DFT results

Ti₂TaC₃ (Immm), (001)-oriented surface
functional: r²SCAN
work function: 3.86 eV

LiNiIn₂ (Fm-3m), (331)-oriented surface, spin-restricted
functional: r²SCAN+rVV10
work function: 3.76 eV

Ta₁₂Nb₃Hg₃N₇ (P-31m), (0001)-oriented surface
functional: r²SCAN
work function: 4.68 eV

CaAu₃Al₇ (R-3c), (10-10)-oriented surface
functional: r²SCAN
work function: 3.99 eV

Ti₂RuBe (P4/mmm), (103)-oriented surface
functional: r²SCAN
work function: 4.20 eV

Cu₅O₃ (P-3m1), (11-20)-oriented surface
functional: r²SCAN
work function: 5.20 eV

Ti₅Ga₂ (P2₁/m), (31-1)-oriented surface
functional: PBEsol
work function: 3.99 eV

NaCaPt₆Cu₂B₂ (P6/mmm), (0001)-oriented surface
functional: r²SCAN
work function: 3.65 eV

CuTi₄S₈ (F-43m), (100)-oriented surface
functional: r²SCAN
work function: 5.27 eV

Ir4BeB2P (I4/mcm), (102) surface
functional: PBEsol
work function: 5.22 eV

ZrTa₅C₅ (C2/m), (010)-oriented surface
functional: r²SCAN
work function: 3.53 eV

Li₉Mg₈Ni₂ (Cmmm), (010)-oriented surface, spin-restricted
functional: r²SCAN
work function: 3.01 eV

Co₇Al₃ (C2/m), (510)-oriented surface
functional: r²SCAN
work function: 4.90 eV

MnP-type MoAs (Pnma), (011) surface
functional: r²SCAN
work function: 4.83 eV

Zr6CN (P-31c), (10-10) surface
functional: r²SCAN
work function: 3.22 eV

Ti₂Mo₂Ru (I4/mmm), (105)-oriented surface
functional: r²SCAN
work function: 4.58 eV